| crystal | symmetry | case | method | r2SCAN+U BTE 4ph share of heat-carrying phonon scattering at T = 300 K [%] | r2SCAN+U BTE phonon MFP at 50% thermal conductivity accumulation at 300 K [nm] |
|---|---|---|---|---|---|
| orthorhombic VF2 | Pmn2_1 | temperature: 300 | r2SCAN+U | 13.0 | 17.9 |